Simulation summary

Task: estimate the PBEsol at r²SCAN's lattice result for F<sub>O</sub> in monoclinic IGZO in P2/m (row-type Ga/Zn arrangement, net charge: +1, defect symmetry: Cs).
Answer: bond length F-Zn (at the defect) 2.145 Å